Computed values

[DFT (r2SCAN)] CuPdCa (Imma): density of states within about 0.2 eV of the Fermi level = 0.288 states/eV per atom, Drude plasma energy (mean over directions) = 4.434 eV, resistivity times mean free path, ρλ (mean over directions) = 18.04 10⁻¹⁶ Ω m²